Computed values

At the HSE06 hybrid DFT level, an O vacancy with 2 of its neighboring O swapped for 2 N, near the a-Al2O3/a-SiO2 interface (1.2 Å into the amorphous Al2O3 from interface 1) (remark: one site in one model; a nearby site is lower; a lower state of another sort isn't counted; includes a wider rearrangement of the stack; a lower structure may be missing; not checked against measurements) shows a passivation energy relative to N2 and O2 molecular reservoirs (negative = exothermic), E_F at midgap of amorphous Al2O3 of 6.47 eV.

According to r2SCAN meta-GGA, an O vacancy with 2 N in place of 2 O beside it near the interface of amorphous Al2O3 on ZnO(11-20) (0.5 Å into the amorphous Al2O3 from interface 1) (remark: one site in one model; a lower structure may be missing; not checked against measurements) has a passivation reaction energy (exothermic negative), exchanging atoms with N2 and O2 gas molecules, Fermi level at mid-gap of ZnO of 8.55 eV.

At the HSE06 hybrid DFT level, an O vacancy with 2 of its neighboring O swapped for 2 N, near the a-Al2O3/a-InGaZnO4 interface (0.2 Å into the amorphous InGaZnO4 from interface 1) (remark: one site in one model; a lower structure may be missing; involves a charge at which two N have bonded as N2 or its anion; includes a wider rearrangement of the stack; an unsure charge correction; not checked against measurements) shows a passivation energy relative to N2 and O2 molecular reservoirs (negative = exothermic), E_F at midgap of amorphous InGaZnO4 of 4.49 eV.